Relaxed structures from a DFT study of these cases:
- an N vacancy with added H near the interface of Si3N4 on the polar faces of GaN
- an N vacancy near the interface of Si3N4 on the polar faces of GaN

They can include metastable forms and reference structures, such as a clean host or a free molecule. Learned potentials proposed many of the starting structures, and made any amorphous part.

A periodic cell (Ga75H22N145Si50), relaxed in r2SCAN:
292
Lattice="11.4786 0 0 -0.4415 11.4701 0 -0.2932 -0.2245 23.9293" pbc="T T T"
H 7.248 10.301 0.01
N 10.167 1.232 0.447
N 0.041 6.623 0.545
N 9.189 4.4 0.686
N 1.69 0.43 0.829
N 7.001 1.964 0.792
N 3.852 2.713 0.828
N 0.773 3.561 0.834
N 6.143 4.98 0.758
N 2.17 8.855 0.824
N 10.543 9.632 0.777
N 4.32 11.087 0.769
N 3.062 5.773 0.859
N 8.308 7.353 0.923
N 5.268 8.076 0.884
N 7.422 10.402 1
Ga 8.743 2.498 1.251
Ga 10.139 7.836 1.342
Ga 9.235 10.969 1.31
Ga 6.538 0.272 1.444
Ga 3.38 0.899 1.437
Ga 0.409 1.676 1.359
Ga 5.7 3.171 1.401
Ga 10.957 4.869 1.416
Ga 4.757 6.258 1.405
Ga 1.789 7.026 1.362
Ga 0.844 10.181 1.377
Ga 2.592 4.081 1.458
Ga 7.853 5.558 1.459
Ga 7.001 8.614 1.549
Ga 3.92 9.337 1.48
N 0.351 1.739 3.334
N 8.792 2.503 3.268
N 10.963 4.829 3.336
N 1.685 7.087 3.345
N 10.1 7.844 3.305
N 9.214 10.936 3.291
N 6.528 0.195 3.395
N 3.467 0.946 3.391
N 5.648 3.258 3.361
N 2.564 3.999 3.401
N 7.87 5.547 3.378
N 4.808 6.314 3.377
N 3.901 9.363 3.4
N 0.807 10.122 3.352
N 6.995 8.611 3.454
Ga 1.676 0.447 3.981
Ga 10.085 1.234 3.987
Ga 7.006 1.995 3.954
Ga 3.894 2.731 4.019
Ga 0.796 3.507 3.995
Ga 9.206 4.265 3.98
Ga 6.094 5.027 4.012
Ga 3.015 5.804 3.976
Ga -0.06 6.599 4.011
Ga 8.344 7.334 4.01
Ga 5.22 8.082 4.046
Ga 2.112 8.86 4.013
Ga 10.523 9.645 3.968
Ga 7.45 10.425 4
Ga 4.336 11.156 4.044
N 6.991 1.986 5.923
N 9.199 4.272 5.932
N 2.997 5.803 5.941
N 10.51 9.645 5.928
N 1.669 0.455 5.955
N 10.076 1.221 5.951
N 3.882 2.741 5.97
N 0.789 3.51 5.951
N 6.096 5.029 5.953
N -0.086 6.58 5.958
N 8.325 7.341 5.951
N 5.205 8.094 5.981
N 2.106 8.872 5.962
N 7.438 10.412 5.952
N 4.324 11.159 5.987
Ga 6.54 0.207 6.588
Ga 3.426 0.964 6.614
Ga 0.361 1.73 6.62
Ga 8.745 2.49 6.58
Ga 5.653 3.239 6.583
Ga 2.557 4.021 6.596
Ga 10.961 4.789 6.593
Ga 7.864 5.549 6.556
Ga 4.76 6.295 6.584
Ga 1.688 7.084 6.594
Ga 10.084 7.876 6.595
Ga 6.983 8.622 6.565
Ga 3.87 9.372 6.597
Ga 0.786 10.149 6.616
Ga 9.2 10.909 6.604
N 6.519 0.194 8.548
N 8.733 2.493 8.532
N 5.637 3.229 8.534
N 10.964 4.795 8.549
N 7.849 5.558 8.493
N 4.748 6.28 8.527
N 1.677 7.089 8.54
N 10.078 7.904 8.545
N 6.964 8.623 8.508
N 3.852 9.361 8.533
N 3.415 0.965 8.57
N 0.361 1.73 8.595
N 2.546 4.016 8.556
N 0.78 10.148 8.591
N 9.192 10.907 8.566
Ga 9.175 4.295 9.125
Ga 6.09 5.013 9.14
Ga 8.304 7.348 9.107
Ga 5.189 8.077 9.106
Ga 10.059 1.226 9.193
Ga 6.966 1.977 9.182
Ga 3.867 2.747 9.212
Ga 0.803 3.515 9.244
Ga 2.975 5.799 9.196
Ga -0.095 6.608 9.157
Ga 2.098 8.862 9.219
Ga 7.416 10.398 9.168
Ga 4.29 11.14 9.164
Ga 1.676 0.442 9.279
Ga 10.513 9.671 9.291
N 8.297 7.365 11.018
N 5.174 8.037 11.029
N 10.033 1.242 11.134
N 9.162 4.333 11.051
N 6.086 4.977 11.086
N 2.946 5.802 11.144
N -0.127 6.653 11.088
N 7.401 10.393 11.129
N 4.246 11.091 11.101
N 6.965 1.958 11.152
N 3.857 2.752 11.168
N 0.787 3.532 11.247
N 2.096 8.839 11.18
N 1.679 0.426 11.261
N 10.51 9.727 11.34
Ga 6.931 8.581 11.631
Ga 6.448 0.146 11.699
Ga 8.743 2.56 11.704
Ga 10.918 4.872 11.655
Ga 7.814 5.61 11.689
Ga 4.747 6.249 11.688
Ga 3.89 9.28 11.728
Ga 5.631 3.209 11.766
Ga 1.623 7.06 11.817
Ga 9.996 7.902 11.79
Ga 3.455 0.957 11.862
Ga 0.317 1.711 11.855
Ga 2.567 4.049 11.926
Ga 9.094 10.997 11.858
Ga 0.885 10.11 12.016
H 3.713 1.076 13.436
H 0.184 1.518 13.395
N 6.119 -0.027 13.535
N 6.854 8.265 13.475
N 8.946 2.938 13.568
N 10.737 5.227 13.603
N 7.976 5.715 13.598
N 4.938 6.095 13.582
N 1.316 7.17 13.747
N 9.826 7.812 13.731
N 3.993 8.684 13.727
N 2.928 4.247 13.801
N 9.058 -0.024 13.916
N 5.568 3.108 13.857
H -0.058 4.572 14.023
N 1.515 9.834 13.986
H 6.54 3.373 14.064
Si 9.091 4.573 14.078
H 4.218 9.62 14.103
Si -0.313 6.864 14.236
Si 8.17 7.371 14.198
Si 5.419 7.607 14.176
Si 4.539 4.63 14.343
H 0.423 2.672 14.448
Si 2.349 8.362 14.483
H 9.341 10.936 14.463
Si 5.627 1.293 14.579
Si 6.988 11.124 14.593
Si 8.85 1.683 14.71
N 0.531 3.415 15.145
N 7.276 1.329 15.273
Si 2.171 3.873 15.274
Si 0.895 10.629 15.298
N 1.51 0.838 15.524
N 3.379 2.709 15.849
N 9.221 4.393 15.751
N 10.697 10.636 15.817
N 4.697 0.411 15.897
N 10.086 1.84 15.933
N 5.7 7.633 15.869
N 6.714 10.084 15.887
N 4.716 4.809 16.072
N -0.285 6.927 16.081
Si 10.596 3.469 16.166
H 0.485 7.605 16.202
N 2.794 8.055 16.18
Si -0.102 0.826 16.337
Si 3.048 1.143 16.288
Si 7.286 8.421 16.284
N 1.957 5.224 16.419
H 9.07 5.183 16.367
Si 4.417 7.911 16.886
N 1.401 10.117 16.938
Si 5.372 10.785 16.888
H 6.446 2.025 17.022
Si 4.561 3.315 16.971
Si 9.693 7.95 17.073
Si 3.474 5.376 17.199
Si 0.525 5.681 17.234
Si -0.227 10.283 17.442
N 4.313 9.544 17.538
N 11.056 4.209 17.616
Si 2.58 9.184 17.634
N 5.733 2.33 17.691
H 6.844 6.052 17.829
N 2.662 1.34 17.941
N 6.922 0.075 18.142
N -0.077 0.404 18.079
N 9.423 6.538 18.077
N 4.08 6.687 18.092
N 7.137 8.696 18.1
N 3.534 3.987 18.194
N 10.612 8.97 18.19
H 2.193 0.579 18.406
N 0.662 6.712 18.613
H 8.719 2.153 18.742
Si 7.967 6.026 18.783
Si 7.447 10.3 18.837
Si 2.701 2.727 18.938
Si 5.981 1.242 19.115
Si 10.063 3.893 19.078
N 9.641 2.218 19.163
N 8.377 4.45 19.305
Si 10.59 6.55 19.371
N 2.117 8.86 19.369
Si 10.379 0.708 19.467
N 9.031 10.671 19.543
Si 6.531 8.104 19.683
Si 4.305 6.27 19.82
Si 10.209 9.342 19.82
N 5.02 -0.062 19.934
N 1.306 3.027 19.947
Si 1.647 7.26 19.971
N 10.94 4.995 20.073
N 3.81 2.314 20.152
N 5.458 4.897 20.157
N 6.432 2.474 20.328
N 2.606 5.848 20.285
N 7.527 6.853 20.254
N 4.924 7.914 20.263
N 6.682 9.733 20.281
Si 7.135 4.053 20.411
N 9.942 7.776 20.372
N 2.182 0.313 20.504
Si 1.141 4.65 20.611
Si 1.764 10.063 20.647
Si 4.929 3.361 20.746
Si 3.819 0.744 20.786
Si 4.829 9.73 20.788
N 0.03 9.885 20.844
Si 1.166 1.598 21.049
N 11.022 0.947 21.157
H -0.293 10.722 21.339
Si 8.713 7.362 21.485
N 0.755 7.346 21.589
H 0.252 8.235 21.589
N 3.193 9.872 21.688
Si 7.3 10.092 21.889
N 8.393 0.286 22.137
N 7.386 4.295 22.158
N 0.788 4.816 22.319
N 8.236 8.749 22.322
N 4.555 3.631 22.408
N 9.562 6.015 22.374
N 5.58 10.154 22.382
H 7.589 0.813 22.498
N 4.117 0.937 22.465
Si 9.823 1.262 22.51
N 1.706 2.301 22.531
N 10.138 3.032 22.525
H 5.527 6.12 22.557
Si -0.145 6.225 22.653
Si 8.984 4.388 22.838
Si 5.814 4.72 22.936
Si 3.459 2.404 23.034
Si 0.401 3.342 23.041
Si 4.099 10.827 22.951
H 1.933 8.623 23.731
H 10.175 9.389 23.685
H 7.96 7.278 23.842
H 5.012 7.902 23.793

A periodic cell (Ga75H22N145Si50, charge +2), relaxed in r2SCAN:
292
Lattice="11.4786 0 0 -0.4415 11.4701 0 -0.2932 -0.2245 23.9293" pbc="T T T"
H 7.278 10.284 0.014
N 10.163 1.223 0.443
N 0.036 6.622 0.537
N 9.184 4.398 0.684
N 1.689 0.425 0.83
N 6.997 1.959 0.786
N 3.848 2.705 0.83
N 0.768 3.555 0.838
N 6.134 4.974 0.758
N 2.168 8.851 0.833
N 10.542 9.63 0.786
N 4.313 11.078 0.767
N 3.059 5.77 0.854
N 8.307 7.348 0.929
N 5.268 8.072 0.893
N 7.424 10.396 1.006
Ga 8.737 2.491 1.259
Ga 9.235 10.965 1.325
Ga 6.538 0.267 1.443
Ga 3.376 0.892 1.449
Ga 0.408 1.668 1.366
Ga 5.698 3.164 1.409
Ga 10.952 4.86 1.424
Ga 4.752 6.257 1.414
Ga 1.79 7.024 1.371
Ga 10.134 7.839 1.355
Ga 0.844 10.179 1.391
Ga 2.591 4.079 1.464
Ga 7.845 5.555 1.464
Ga 3.92 9.331 1.493
Ga 6.999 8.61 1.563
N 0.353 1.741 3.339
N 8.793 2.506 3.271
N 10.964 4.833 3.341
N 10.103 7.847 3.314
N 9.218 10.939 3.302
N 6.531 0.197 3.396
N 3.471 0.947 3.398
N 5.652 3.261 3.366
N 2.567 4.002 3.405
N 7.871 5.55 3.382
N 4.81 6.316 3.384
N 1.687 7.089 3.352
N 3.905 9.364 3.411
N 0.811 10.124 3.363
N 6.999 8.613 3.466
Ga 1.679 0.451 3.987
Ga 10.088 1.239 3.993
Ga 7.009 1.996 3.958
Ga 3.898 2.734 4.022
Ga 0.8 3.51 3.998
Ga 9.206 4.269 3.985
Ga 6.097 5.03 4.019
Ga 3.019 5.807 3.983
Ga -0.057 6.603 4.018
Ga 8.347 7.336 4.018
Ga 2.116 8.863 4.02
Ga 10.527 9.648 3.978
Ga 7.452 10.428 4.006
Ga 4.341 11.158 4.049
Ga 5.224 8.083 4.055
N 6.999 1.995 5.931
N 9.206 4.284 5.939
N 10.518 9.654 5.943
N 1.676 0.465 5.962
N 10.083 1.232 5.96
N 3.892 2.751 5.976
N 0.796 3.519 5.958
N 6.106 5.04 5.963
N 3.008 5.813 5.95
N -0.079 6.59 5.97
N 8.335 7.351 5.962
N 5.216 8.102 5.992
N 2.116 8.882 5.973
N 7.445 10.421 5.962
N 4.332 11.167 5.995
Ga 6.549 0.217 6.587
Ga 3.435 0.974 6.61
Ga 0.37 1.74 6.62
Ga 8.753 2.503 6.583
Ga 5.663 3.251 6.585
Ga 2.565 4.03 6.592
Ga 10.968 4.798 6.595
Ga 7.873 5.561 6.562
Ga 4.772 6.305 6.592
Ga 1.698 7.093 6.593
Ga 10.091 7.886 6.601
Ga 6.993 8.631 6.571
Ga 3.882 9.379 6.6
Ga 0.798 10.161 6.617
Ga 9.206 10.921 6.605
N 8.744 2.517 8.543
N 5.653 3.25 8.543
N 7.864 5.582 8.508
N 4.769 6.298 8.545
N 1.692 7.102 8.545
N 6.981 8.636 8.524
N 3.872 9.37 8.546
N 6.532 0.209 8.554
N 3.428 0.981 8.572
N 0.374 1.744 8.603
N 2.559 4.031 8.558
N 10.973 4.809 8.562
N 10.089 7.92 8.567
N 0.797 10.166 8.604
N 9.202 10.927 8.577
Ga 9.183 4.318 9.133
Ga 6.112 5.031 9.146
Ga -0.076 6.619 9.145
Ga 8.314 7.367 9.118
Ga 5.211 8.094 9.12
Ga 10.07 1.25 9.189
Ga 6.979 1.992 9.176
Ga 3.882 2.764 9.198
Ga 0.817 3.529 9.236
Ga 2.993 5.811 9.185
Ga 2.116 8.874 9.211
Ga 7.426 10.412 9.166
Ga 4.301 11.156 9.152
Ga 1.693 0.463 9.275
Ga 10.527 9.696 9.272
N 10.043 1.276 11.137
N 9.168 4.373 11.075
N 6.123 5.005 11.107
N 2.972 5.816 11.139
N -0.1 6.666 11.096
N 8.324 7.396 11.06
N 5.214 8.061 11.062
N 7.413 10.409 11.137
N 4.254 11.111 11.095
N 6.979 1.974 11.151
N 3.877 2.774 11.163
N 0.802 3.55 11.249
N 2.118 8.851 11.18
N 1.704 0.454 11.284
N 10.526 9.757 11.371
Ga 10.935 4.881 11.643
Ga 6.458 0.166 11.686
Ga 8.746 2.591 11.7
Ga 7.835 5.648 11.725
Ga 4.766 6.264 11.679
Ga 10.048 7.924 11.709
Ga 6.96 8.613 11.67
Ga 3.908 9.303 11.723
Ga 3.489 0.988 11.832
Ga 5.653 3.232 11.757
Ga 1.659 7.071 11.803
Ga 9.093 11.04 11.843
Ga 0.328 1.735 11.855
Ga 2.585 4.065 11.908
Ga 0.918 10.132 11.996
H 0.167 1.543 13.394
N 6.075 -0.055 13.509
H 3.879 1.157 13.455
N 8.901 2.996 13.569
N 10.749 5.25 13.603
N 4.972 6.106 13.578
N 6.896 8.311 13.556
N 8.074 5.839 13.676
N 1.378 7.139 13.745
N 4.005 8.695 13.735
N 5.567 3.133 13.821
N 2.948 4.254 13.785
N 9.928 7.886 13.804
N 9 0.011 13.906
H -0.05 4.572 14.01
N 1.508 9.804 13.968
H 6.54 3.348 14.064
Si 9.113 4.604 14.116
H 10.162 8.832 14.127
H 4.233 9.634 14.103
Si 5.415 7.62 14.165
Si 4.564 4.63 14.323
Si -0.179 6.784 14.32
Si 8.196 7.446 14.292
H 0.41 2.688 14.398
Si 5.501 1.283 14.499
Si 2.364 8.352 14.491
H 9.298 11.021 14.47
Si 6.926 11.169 14.584
Si 8.773 1.721 14.689
N 0.535 3.41 15.119
N 7.194 1.359 15.229
Si 2.195 3.836 15.239
Si 0.888 10.616 15.262
N 1.49 0.823 15.495
N 10.663 10.622 15.724
N 3.389 2.68 15.819
N 9.22 4.377 15.783
N 4.636 0.384 15.88
N 10.052 1.829 15.878
N 5.671 7.622 15.869
N 6.611 10.137 15.883
Si 10.593 3.431 16.146
N 4.754 4.777 16.054
N -0.263 6.724 16.054
N 2.789 8.045 16.179
Si -0.134 0.822 16.265
Si 3.02 1.128 16.274
Si 7.094 8.521 16.319
N 2.015 5.173 16.4
H 9.14 5.188 16.384
Si 4.579 3.278 16.942
Si 4.381 7.908 16.892
N 1.335 10.08 16.905
Si 5.3 10.826 16.897
H 6.446 1.984 17.012
Si 3.526 5.335 17.183
Si 0.571 5.536 17.167
Si 10.597 7.485 17.427
Si -0.296 10.292 17.363
N 4.278 9.544 17.543
N -0.379 4.107 17.615
Si 2.543 9.182 17.6
N 5.732 2.298 17.676
H 6.882 6.035 17.765
N 2.617 1.321 17.918
N -0.136 0.39 18.012
N 6.888 0.079 18.143
N 9.474 6.454 18.15
N 4.093 6.661 18.07
N 7.16 8.717 18.072
N 10.458 9.011 18.086
N 3.558 3.95 18.172
H 2.114 0.577 18.374
N 0.468 6.76 18.516
H 8.643 2.125 18.826
Si 7.963 6.007 18.762
Si 7.418 10.318 18.833
Si 2.721 2.696 18.923
Si 5.942 1.246 19.127
N 9.606 2.185 19.141
Si 10.054 3.836 19.053
N 8.386 4.443 19.322
N 2.061 8.835 19.323
Si 10.365 0.693 19.447
N 9.008 10.665 19.524
Si 10.522 6.414 19.572
Si 6.52 8.101 19.665
Si 4.3 6.257 19.79
Si 10.146 9.331 19.787
N 5.004 -0.095 19.928
Si 1.592 7.268 19.94
N 1.354 2.997 19.957
N 3.865 2.261 20.095
N 5.434 4.886 20.145
N 10.984 4.882 20.08
N 2.524 5.833 20.167
N 7.512 6.845 20.22
N 4.907 7.905 20.226
N 6.441 2.469 20.329
N 6.671 9.719 20.268
Si 7.132 4.045 20.423
N 9.9 7.776 20.38
N 2.166 0.297 20.488
Si 1.18 4.598 20.636
Si 1.738 10.051 20.622
Si 4.927 3.341 20.742
Si 3.807 0.712 20.782
Si 4.806 9.719 20.776
N -0.002 9.871 20.765
N 11.01 0.93 21.136
Si 1.158 1.576 21.053
H -0.332 10.71 21.261
N 0.698 7.312 21.519
Si 8.667 7.356 21.499
H 0.196 8.203 21.534
N 3.163 9.848 21.663
Si 7.265 10.085 21.892
N 8.376 0.27 22.132
N 7.371 4.299 22.16
N 0.8 4.806 22.328
N 9.559 5.995 22.337
N 8.187 8.734 22.326
N 4.531 3.616 22.393
N 5.548 10.134 22.366
H 7.579 0.801 22.508
N 4.096 0.917 22.457
Si 9.81 1.246 22.516
N 1.693 2.282 22.532
N 10.131 3.02 22.518
H 5.495 6.104 22.548
Si -0.153 6.202 22.671
Si 8.971 4.368 22.844
Si 5.79 4.711 22.943
Si 3.448 2.385 23.043
Si 4.075 10.809 22.952
Si 0.393 3.325 23.051
H 1.938 8.632 23.742
H 10.184 9.395 23.694
H 5.014 7.899 23.802
H 7.949 7.28 23.85

A periodic cell (Ga75H22N145Si50, charge +2), relaxed in HSE06:
292
Lattice="11.4786 0 0 -0.4415 11.4701 0 -0.2932 -0.2245 23.9293" pbc="T T T"
H 7.262 10.287 0.022
N 10.162 1.227 0.44
N 0.031 6.628 0.535
N 9.186 4.402 0.682
N 6.996 1.962 0.814
N 3.842 2.71 0.834
N 0.764 3.564 0.83
N 6.133 4.978 0.761
N 2.169 8.856 0.84
N 10.542 9.633 0.794
N 4.308 11.085 0.771
N 1.689 0.43 0.857
N 3.057 5.775 0.882
N 8.309 7.355 0.932
N 5.269 8.076 0.903
N 7.422 10.397 1.01
Ga 8.74 2.497 1.252
Ga 9.235 10.968 1.322
Ga 6.535 0.266 1.446
Ga 0.407 1.678 1.358
Ga 5.694 3.169 1.409
Ga 10.954 4.872 1.414
Ga 4.754 6.26 1.418
Ga 1.784 7.028 1.367
Ga 10.137 7.839 1.355
Ga 0.844 10.181 1.396
Ga 3.379 0.898 1.453
Ga 2.585 4.081 1.464
Ga 7.847 5.559 1.459
Ga 3.92 9.335 1.494
Ga 7.002 8.611 1.567
N 0.358 1.743 3.337
N 8.801 2.505 3.272
N 10.97 4.833 3.338
N 10.109 7.845 3.319
N 9.223 10.937 3.304
N 6.537 0.193 3.402
N 3.48 0.946 3.405
N 5.657 3.261 3.371
N 2.572 4 3.408
N 7.878 5.549 3.382
N 4.819 6.316 3.391
N 1.693 7.089 3.356
N 3.913 9.363 3.416
N 0.817 10.122 3.371
N 7.007 8.611 3.473
Ga 7.016 1.995 3.948
Ga 1.686 0.452 3.978
Ga 10.095 1.238 3.987
Ga 3.904 2.733 4.022
Ga 0.805 3.51 3.992
Ga 9.214 4.268 3.978
Ga 6.106 5.029 4.018
Ga 3.026 5.805 3.974
Ga -0.049 6.601 4.016
Ga 8.355 7.333 4.018
Ga 2.126 8.861 4.02
Ga 10.534 9.646 3.976
Ga 7.459 10.427 4.005
Ga 5.232 8.083 4.057
Ga 4.348 11.156 4.052
N 7.011 1.988 5.929
N 9.219 4.277 5.939
N 3.025 5.806 5.949
N 10.533 9.646 5.946
N 1.692 0.458 5.96
N 10.097 1.225 5.958
N 3.905 2.744 5.978
N 0.812 3.513 5.955
N 6.119 5.034 5.968
N -0.063 6.584 5.972
N 8.348 7.344 5.969
N 5.231 8.096 5.998
N 2.135 8.875 5.976
N 7.458 10.414 5.965
N 4.347 11.159 6.002
Ga 6.563 0.211 6.586
Ga 3.45 0.967 6.61
Ga 0.386 1.733 6.609
Ga 8.765 2.493 6.573
Ga 5.676 3.242 6.579
Ga 2.582 4.024 6.588
Ga 10.984 4.788 6.583
Ga 7.887 5.552 6.558
Ga 4.786 6.3 6.59
Ga 1.718 7.085 6.586
Ga 10.107 7.878 6.597
Ga 7.007 8.626 6.57
Ga 3.899 9.372 6.605
Ga 0.816 10.154 6.608
Ga 9.22 10.914 6.598
N 8.762 2.499 8.537
N 5.671 3.236 8.541
N 7.883 5.567 8.513
N 4.79 6.292 8.55
N 1.72 7.09 8.543
N 7.001 8.629 8.532
N 6.553 0.198 8.559
N 3.453 0.968 8.575
N 0.397 1.73 8.593
N 2.584 4.022 8.558
N 10.998 4.793 8.551
N 10.112 7.906 8.573
N 3.898 9.358 8.557
N 0.824 10.152 8.597
N 9.22 10.914 8.574
Ga 9.211 4.297 9.108
Ga 6.122 5.014 9.136
Ga -0.044 6.598 9.124
Ga 8.332 7.356 9.103
Ga 5.235 8.082 9.128
Ga 10.095 1.236 9.174
Ga 6.996 1.981 9.174
Ga 3.902 2.751 9.202
Ga 0.844 3.513 9.224
Ga 3.018 5.8 9.189
Ga 2.141 8.861 9.209
Ga 7.446 10.406 9.168
Ga 4.325 11.146 9.162
Ga 1.717 0.45 9.268
Ga 10.554 9.692 9.253
N 10.076 1.252 11.121
N 9.208 4.34 11.052
N 6.138 4.981 11.103
N 3.009 5.807 11.148
N -0.059 6.639 11.077
N 8.346 7.376 11.062
N 5.257 8.045 11.086
N 4.287 11.094 11.108
N 6.999 1.963 11.155
N 3.9 2.761 11.168
N 0.835 3.532 11.237
N 2.154 8.831 11.182
N 7.438 10.4 11.155
N 1.731 0.434 11.265
N 10.559 9.745 11.356
Ga 10.972 4.856 11.626
Ga 7.866 5.594 11.648
Ga 10.1 7.907 11.626
Ga 6.479 0.162 11.707
Ga 8.778 2.558 11.679
Ga 4.8 6.248 11.701
Ga 6.994 8.609 11.666
Ga 3.94 9.288 11.73
Ga 3.507 0.97 11.848
Ga 0.362 1.716 11.842
Ga 5.668 3.211 11.768
Ga 1.69 7.056 11.807
Ga 9.129 11.028 11.839
Ga 2.611 4.052 11.915
Ga 0.958 10.121 11.991
H 3.818 1.128 13.448
H 0.211 1.514 13.385
N 6.109 -0.018 13.544
N 8.966 2.949 13.534
N 10.79 5.227 13.585
N 8.119 5.758 13.612
N 5.037 6.086 13.604
N 6.977 8.288 13.613
N 9.961 7.862 13.716
N 2.941 4.29 13.796
N 1.395 7.138 13.752
N 4.071 8.671 13.75
N 9.032 0.009 13.923
N 5.569 3.125 13.864
H -0.017 4.551 14.009
H 10.156 8.811 14.048
N 1.571 9.795 13.959
H 6.536 3.366 14.1
Si 9.179 4.544 14.079
Si 8.297 7.349 14.068
H 4.282 9.611 14.118
Si 5.472 7.592 14.209
Si -0.16 6.77 14.315
H 0.446 2.651 14.443
Si 4.546 4.632 14.357
Si 2.408 8.339 14.493
H 9.333 11.017 14.484
Si 5.573 1.318 14.557
Si 6.968 11.2 14.609
Si 8.836 1.722 14.705
N 0.54 3.408 15.125
N 7.252 1.38 15.259
Si 2.17 3.904 15.264
Si 0.929 10.585 15.26
N 1.52 0.789 15.509
N 9.205 4.304 15.738
N 10.693 10.593 15.665
N 3.359 2.731 15.834
N 4.662 0.443 15.895
N 10.108 1.815 15.894
N 5.769 7.619 15.912
N 6.649 10.166 15.911
N -0.447 6.797 16.02
N 4.681 4.83 16.082
Si 10.618 3.436 16.168
N 2.853 8.021 16.163
Si -0.102 0.773 16.273
Si 3.024 1.17 16.282
H 9.041 5.07 16.377
N 1.918 5.26 16.392
Si 7.095 8.594 16.436
Si 9.769 7.607 16.938
Si 4.426 7.904 16.914
N 1.318 9.996 16.889
Si 5.294 10.86 16.918
Si 4.519 3.336 16.98
H 6.402 2.051 17.055
Si 3.422 5.393 17.199
Si 0.471 5.729 17.18
Si -0.327 10.181 17.307
N 4.287 9.554 17.514
N 11.05 4.209 17.604
Si 2.547 9.14 17.605
N 5.671 2.343 17.706
H 6.778 6.027 17.848
N 2.585 1.351 17.918
N 10.297 8.915 17.934
N -0.14 0.293 17.986
N 9.346 6.426 18.064
N 4.071 6.684 18.096
N 7.125 8.753 18.141
N 6.849 0.114 18.161
N 3.473 3.998 18.187
H 2.08 0.597 18.356
N 0.575 6.752 18.577
H 8.726 2.123 18.701
Si 7.891 5.963 18.81
Si 2.669 2.721 18.939
Si 7.376 10.365 18.877
Si 5.885 1.272 19.146
N 9.658 2.192 19.094
Si 10.053 3.871 19.055
N 8.351 4.409 19.336
N 2.114 8.832 19.323
Si 10.376 0.677 19.42
Si 10.545 6.504 19.373
N 8.981 10.672 19.49
Si 6.505 8.112 19.729
Si 10.095 9.298 19.656
Si 4.277 6.261 19.824
N 4.972 -0.083 19.932
Si 1.591 7.258 19.937
N 1.299 3.023 19.961
N 3.83 2.276 20.096
N 10.922 4.97 20.06
N 5.424 4.887 20.164
N 2.552 5.853 20.247
N 7.489 6.84 20.251
N 9.872 7.765 20.299
N 4.895 7.916 20.254
N 6.64 9.744 20.298
N 6.399 2.463 20.356
Si 7.112 4.022 20.447
N 2.138 0.311 20.49
Si 1.122 4.648 20.611
N -0.026 9.882 20.573
Si 1.724 10.056 20.57
Si 3.773 0.718 20.793
Si 4.895 3.351 20.756
Si 4.778 9.735 20.792
N 10.994 0.924 21.128
Si 1.133 1.592 21.053
H -0.376 10.703 21.085
N 0.681 7.353 21.531
Si 8.685 7.357 21.476
H 0.143 8.216 21.492
N 3.141 9.881 21.655
Si 7.259 10.089 21.909
N 8.37 0.272 22.141
N 7.363 4.289 22.173
N 0.766 4.822 22.311
N 8.195 8.737 22.304
N 4.516 3.622 22.407
N 9.543 6.017 22.353
N 5.529 10.143 22.381
H 7.568 0.816 22.475
N 4.074 0.93 22.463
Si 9.806 1.247 22.51
N 1.678 2.296 22.531
N 10.122 3.022 22.515
H 5.489 6.104 22.553
Si -0.171 6.227 22.647
Si 8.969 4.383 22.84
Si 5.784 4.71 22.944
Si 3.428 2.395 23.046
Si 0.379 3.344 23.04
Si 4.056 10.823 22.954
H 1.931 8.635 23.75
H 10.185 9.396 23.705
H 5.017 7.903 23.815
H 7.962 7.284 23.853
